Computed values

Q: What does r²SCAN+rVV10 give for a Cl atom (in Cl2Si; bonded to Si; one of 2 alike) of reacted SiCl4 (split into Cl2Si (on Co) and 2 × Cl (on Co and Si)) on adsorbate-free (111) surface of CoSi<sub>2</sub> with Si/Co/Si as its top three atomic layers (coverage 0.91 per nm²) (remark: other products may be lower)?
A: The Cl–Si bond length is 2.05 Å and the vertical position with respect to the top non-H surface atom prior to adsorption is 2.9 Å.

Task: estimate the r²SCAN+rVV10 result for a Cl atom (bonded to Si of the surface) of reacted BCl3 (split into BCl2 (on O) and Cl (on Si)) on F-terminated amorphous SiO<sub>2</sub> (4.1 F nm⁻²) (coverage 0.69 per nm²) (remark: one small patch, and a learned potential made the glass; the surface is metastable, as it has a lower form; other products may be lower).
Answer: interatomic distance of the Cl-Si bond (adsorbate to substrate) 2.03 Å and vertical position with respect to the top non-H surface atom prior to adsorption -1.7 Å